DFT results

Within r2SCAN+rVV10, a 4-atom Fe cluster on bare NiAl(110) (lowest form found, unreacted with the surface) (remark: this method missed its lab check) is found to have a binding energy per atom against isolated adatoms (positive if bound) of 0.23 eV, an energy to detach one atom as an isolated adatom of 0.37 eV, an energy per atom relative to the bulk metal of 1.11 eV, a binding energy per atom against free atoms (positive if bound) of 3.78 eV and an energy to split into adsorbed clusters of 2 and 2 atoms of 0.71 eV.
Within DFT (PBEsol), a 4-atom In cluster on bare β-Mo2N(001) (lowest form found, unreacted with the surface) (remark: the same calculation in r2SCAN+rVV10 missed its lab check) is found to have a binding energy per atom against isolated adatoms (positive if bound) of 0.09 eV, an energy to detach one atom as an isolated adatom of 0.18 eV, a binding energy per atom against free atoms (positive if bound) of 3.31 eV and an energy to split into adsorbed clusters of 2 and 2 atoms of 0.65 eV.
Within DFT (PBEsol), tin cluster containing 5 atoms, supported on rhodium(111) (lowest form found, unreacted with the surface) (remark: the same calculation in r2SCAN+rVV10 missed its lab check) is found to have a binding energy per atom against isolated adatoms (positive if bound) of 0.09 eV, an energy to detach one atom as an isolated adatom of 0.07 eV and an energy to split into adsorbed clusters of 3 and 2 atoms of 0.10 eV.
Re6 cluster adsorbed on the clean (-111) surface of monoclinic HfO2 (lowest form found, unreacted with the surface) was studied in HSE06+D3(BJ)//r2SCAN+rVV10 (remark: the same calculation in r2SCAN+rVV10 missed its lab check; rests on an intact structure that is metastable against reacting with the surface), where its binding energy per atom against isolated adatoms (positive if bound) equals 2.92 eV and its energy to split into adsorbed clusters of 4 and 2 atoms equals 4.15 eV.
a 3-atom Mo cluster on Si(100)-(2×1), with one OH and one H on each dimer, and every OH on the same side of the row (lowest form found, including any reaction with the surface) was studied in rev-vdW-DF2 (remark: the same calculation in r2SCAN+rVV10 missed its lab check; may include a change of the surface itself; an atom lies within the surface; includes the cost of raising sunken adatoms to the surface; it reacts with the surface, and a lower structure may well be missing), where its binding energy per atom against isolated adatoms (positive if bound) equals 0.39 eV.
Co_4/β-Si3N4(10-10) with surface NH2 and NH densities of 4.5 and 4.5 nm⁻², respectively (lowest form found, unreacted with the surface) was studied in DFT (PBEsol) (remark: the same calculation in r2SCAN+rVV10 missed its lab check; may include a change of the surface itself; an atom lies within the surface), where its binding energy per atom against isolated adatoms (positive if bound) equals 2.07 eV and its energy to detach one atom as an isolated adatom equals 2.51 eV.
a 3-atom iron cluster supported on monolayer PtSe2 in the 1T phase (lowest form found, unreacted with the surface) was studied in DFT (PBEsol) (remark: the same calculation in r2SCAN+rVV10 missed its lab check; rests on an intact structure that is metastable against reacting with the surface), where its binding energy per atom against isolated adatoms (positive if bound) equals 0.56 eV, its energy per atom relative to the bulk metal equals 2.27 eV and its binding energy per atom against free atoms (positive if bound) equals 3.39 eV.
Nb_5 cluster on α-cristobalite SiO2(101) with 4.9 single silanols per nm² (lowest form found, unreacted with the surface) was studied in r2SCAN+rVV10 (remark: this method missed its lab check; may include a change of the surface itself; rests on an intact structure that is metastable against reacting with the surface), where its binding energy per atom against isolated adatoms (positive if bound) equals 2.91 eV, its energy per atom relative to the bulk metal equals 2.81 eV, its binding energy per atom against free atoms (positive if bound) equals 3.95 eV and its energy to split into adsorbed clusters of 3 and 2 atoms equals 4.77 eV.
palladium cluster containing 6 atoms, supported on aluminum(111) (lowest form found, unreacted with the surface) was studied in DFT (PBEsol) (remark: the same calculation in r2SCAN+rVV10 missed its lab check; a larger cell may hold a lower, longer shape; rests on an intact structure that is metastable against reacting with the surface), where its binding energy per atom against isolated adatoms (positive if bound) equals 0.25 eV, its energy to detach one atom as an isolated adatom equals 0.37 eV, its energy per atom relative to the bulk metal equals -0.48 eV, its binding energy per atom against free atoms (positive if bound) equals 4.92 eV, its energy to split into adsorbed clusters of 4 and 2 atoms equals 0.51 eV and its energy to split into adsorbed clusters of 3 and 3 atoms equals 0.48 eV.
Within RPBE, Zn_2/F-TiN(111) (full F layer on the next N sites) (lowest form found, unreacted with the surface) (remark: the same calculation in r2SCAN+rVV10 missed its lab check; an idealized termination) is found to have a binding energy per atom against isolated adatoms (positive if bound) of -0.01 eV, an energy to detach one atom as an isolated adatom of -0.01 eV, an energy per atom relative to the bulk metal of 0.72 eV and a binding energy per atom against free atoms (positive if bound) of 0.02 eV.
Within r2SCAN+rVV10, a 2-atom Re cluster on Cu(100) (lowest form found, unreacted with the surface) (remark: this method missed its lab check) is found to have a binding energy per atom against isolated adatoms (positive if bound) of 1.25 eV, an energy to detach one atom as an isolated adatom of 2.50 eV, an energy per atom relative to the bulk metal of 3.15 eV and a binding energy per atom against free atoms (positive if bound) of 4.81 eV.
a 3-atom Fe cluster on bare WC(0001), ending in W (lowest form found, unreacted with the surface) was studied in r2SCAN+rVV10 (remark: this method missed its lab check), where its binding energy per atom against isolated adatoms (positive if bound) equals 0.16 eV, its energy to detach one atom as an isolated adatom equals 0.41 eV, its energy per atom relative to the bulk metal equals 0.41 eV and its binding energy per atom against free atoms (positive if bound) equals 4.47 eV.
Nb_5 cluster on the clean distorted cubic TaN(100) surface (lowest form found, unreacted with the surface) was studied in DFT (PBEsol) (remark: the same calculation in r2SCAN+rVV10 missed its lab check; rests on an intact structure that is metastable against reacting with the surface; a soft, vacancy-free slab, unlike the real crystal), where its binding energy per atom against isolated adatoms (positive if bound) equals 1.58 eV, its energy to detach one atom as an isolated adatom equals 1.47 eV, its energy per atom relative to the bulk metal equals 1.14 eV and its energy to split into adsorbed clusters of 3 and 2 atoms equals 2.24 eV.
zinc cluster containing 6 atoms, supported on tantalum(110) (lowest form found, unreacted with the surface) was studied in RPBE (remark: the same calculation in r2SCAN+rVV10 missed its lab check; a much lower form may have been missed; a cluster changed between flat and heaped in this method), where its binding energy per atom against isolated adatoms (positive if bound) equals 0.00 eV, its energy to detach one atom as an isolated adatom equals -0.03 eV, its energy per atom relative to the bulk metal equals -0.44 eV, its binding energy per atom against free atoms (positive if bound) equals 1.18 eV, its energy to split into adsorbed clusters of 4 and 2 atoms equals -0.03 eV and its energy to split into adsorbed clusters of 3 and 3 atoms equals -0.02 eV.
Within RPBE, a 5-atom Pd cluster on Ag(111) (lowest form found, unreacted with the surface) (remark: the same calculation in r2SCAN+rVV10 missed its lab check; rests on an intact structure that is metastable against reacting with the surface) is found to have a binding energy per atom against isolated adatoms (positive if bound) of 0.40 eV, an energy to detach one atom as an isolated adatom of 0.60 eV, a binding energy per atom against free atoms (positive if bound) of 2.47 eV and an energy to split into adsorbed clusters of 3 and 2 atoms of 0.84 eV.
Within DFT (PBEsol), a 3-atom Al cluster on bare rutile TiO2(110) (lowest form found, unreacted with the surface) (remark: the same calculation in r2SCAN+rVV10 missed its lab check; an atom lies within the surface; the lowest form lies wholly beneath the top layer; the intact adatom is only metastable; the program warned about an electronic state; depends on the slab's thickness) is found to have a binding energy per atom against isolated adatoms (positive if bound) of -0.44 eV and an energy to detach one atom as an isolated adatom of -1.00 eV.
Within r2SCAN+rVV10, Ru4 on F-terminated α-Al2O3(0001) (bridging F density 15.3 nm⁻²) (lowest form found, unreacted with the surface) (remark: this method missed its lab check) is found to have a binding energy per atom against isolated adatoms (positive if bound) of 2.56 eV, an energy to detach one atom as an isolated adatom of 3.69 eV, an energy per atom relative to the bulk metal of 3.94 eV, a binding energy per atom against free atoms (positive if bound) of 2.73 eV and an energy to split into adsorbed clusters of 2 and 2 atoms of 4.64 eV.
niobium cluster containing 2 atoms, supported on iridium(111) (lowest form found, unreacted with the surface) was studied in RPBE (remark: the same calculation in r2SCAN+rVV10 missed its lab check), where its binding energy per atom against isolated adatoms (positive if bound) equals -0.25 eV, its energy to detach one atom as an isolated adatom equals -0.50 eV, its energy per atom relative to the bulk metal equals 0.06 eV and its binding energy per atom against free atoms (positive if bound) equals 6.33 eV.
Within DFT (PBEsol), Bi_2 cluster on the clean TaC(100) surface (lowest form found, unreacted with the surface) (remark: the same calculation in r2SCAN+rVV10 missed its lab check) is found to have a binding energy per atom against isolated adatoms (positive if bound) of -0.12 eV, an energy to detach one atom as an isolated adatom of -0.25 eV and a binding energy per atom against free atoms (positive if bound) of 3.11 eV.
Within DFT (PBEsol), a 3-atom zinc cluster supported on monolayer HfS2 in the 1T phase (lowest form found, unreacted with the surface) (remark: the same calculation in r2SCAN+rVV10 missed its lab check; the flat form isn't level) is found to have a binding energy per atom against isolated adatoms (positive if bound) of 0.57 eV, an energy to detach one atom as an isolated adatom of 1.18 eV, an energy per atom relative to the bulk metal of 0.78 eV and a binding energy per atom against free atoms (positive if bound) of 0.80 eV.
Within DFT (PBEsol), Mn_6 cluster on the clean RuO2(110) surface (lowest form found, unreacted with the surface) (remark: the same calculation in r2SCAN+rVV10 missed its lab check; a larger cell may hold a lower, longer shape; rests on an intact structure that is metastable against reacting with the surface; the slab's magnetism may be an artefact) is found to have a binding energy per atom against isolated adatoms (positive if bound) of 0.21 eV, an energy to detach one atom as an isolated adatom of 0.43 eV, a binding energy per atom against free atoms (positive if bound) of 4.18 eV, an energy to split into adsorbed clusters of 4 and 2 atoms of 0.46 eV and an energy to split into adsorbed clusters of 3 and 3 atoms of 0.53 eV.
a 5-atom Ta cluster on monolayer MoSe2 (lowest form found, unreacted with the surface) was studied in rev-vdW-DF2 (remark: the same calculation in r2SCAN+rVV10 missed its lab check; a larger cell may hold a lower, longer shape; rests on an intact structure that is metastable against reacting with the surface), where its binding energy per atom against isolated adatoms (positive if bound) equals 3.04 eV, its energy to detach one atom as an isolated adatom equals 4.13 eV, its energy per atom relative to the bulk metal equals 2.88 eV, its binding energy per atom against free atoms (positive if bound) equals 5.37 eV and its energy to split into adsorbed clusters of 3 and 2 atoms equals 5.39 eV.
Within DFT (PBEsol), magnesium cluster containing 3 atoms, supported on platinum(111) (lowest form found, unreacted with the surface) (remark: the same calculation in r2SCAN+rVV10 missed its lab check) is found to have a binding energy per atom against isolated adatoms (positive if bound) of -0.16 eV, an energy to detach one atom as an isolated adatom of -0.23 eV, an energy per atom relative to the bulk metal of -1.38 eV and a binding energy per atom against free atoms (positive if bound) of 3.09 eV.